Computed values

DyFe4Te4 (space group Cmmm, #65) / r2SCAN / formation energy -0.3 eV per atom
Bi2GaS4 (space group P-4m2) / r2SCAN / contrast of the reflectance between polarisations at 555 nm 1 points